[PBEsol] stannite Cu2SiTe4Zn, beryllium-on-silicon substitution, 1 in every 5 substituted: theoretical widest band gap in the vicinity of the Fermi level = 0.293 eV, theoretical energy separation between the highest filled and lowest empty states = 0.000 eV; vs measured: undoped Cu2SiTe4Zn (tetragonal, I-42m): band gap 1.47 eV
[HSE06+D3] HfSe3TeZr (C2/m), 2D form, 2 monolayers: ionization potential = 5.59 eV
[PBEsol] tungsten gallium selenide (WGaSe4) (C2/m): heat of formation = -0.32 eV atom⁻¹
[r2SCAN] Y4CNO2 (I4/mmm), neutral N vacancy, 32-atom cell: DOS within ~0.4 eV of EF = 0.217 states/eV per atom
[PBEsol+SOC] beta-Si2U, (11-20) slab, 4.0 Å thin film: DOS within ~0.2 eV of EF = 2.026 states/eV per atom
[HSE06] Cu2ZnSnSeTe3 (Cm), (010) surface, 8.5 Å film: theoretical smallest valence-to-conduction band gap at the same k-point = 1.847 eV
[rVV10] CoITe (Pmmn), neutral iodine vacancy defect, 24-site supercell: DOS within ~0.4 eV of EF = 0.682 states/eV per atom
[HSE06] GeLa2Ru2Si (P4mm), aluminum-on-silicon substitution, 1 in every 4 substituted: DOS within ~0.4 eV of EF = 0.587 states/eV per atom
[PBEsol+D3] cesium magnesium iodide (Cs2MgI4) (I4/mmm), (100) slab, 8.7 Å thin film: electron affinity = 2.43 eV
[PBEsol] Bi2Fe4O9 (Pbam), Cl substituting for O (site 1 of 4), 1 in 18 (remark: not the ground state): DOS within ~0.4 eV of EF = 0.559 states/eV per atom, spin polarization near the Fermi level = -74.75 %, total spin moment per cell = 23 μB, largest local spin magnetic moment μ_spin = 3.466 μB
[PET-OMat-S+D3(BJ) (machine-learned potential)] ordered Sn0.4Ge0.3Si0.3 (Cm), neutral silicon vacancy defect (site 1 of 3), 30-atom supercell, elemental reference states: E_form = 1.89 eV
[r2SCAN] SrMg3Cu8 intermetallic (P3m1): DOS within ~0.4 eV of EF = 0.336 states/eV per atom